| Compound | Space group | Functional | Result |
|---|---|---|---|
| Ti3Au4Zn2 | C2/m | r2SCAN | nearest neighbours (Au–Zn) 2.74 Å; nearest neighbours (Ti–Au) 2.74 Å |
| Ag<sub>5</sub>Pd<sub>2</sub>Ca<sub>4</sub> | P2/m, #10 | r2SCAN | nearest neighbours (Pd–Pd) 2.65 Å; nearest neighbours (Pd–Ag) 2.72 Å; nearest neighbours (Ag–Ag) 2.81 Å; nearest neighbours (Ca–Pd) 2.89 Å |